When Ta2NbWCo12 (I4/mmm) (+1.6% biaxial strain in the (001) plane, other dimensions held) is calculated with PET-OMAD-S (machine-learned potential), the strain energy per atom is 10.32 meV per atom and the average in-plane stress (σ_xx + σ_yy)/2 (tensile > 0) is 8.934 GPa.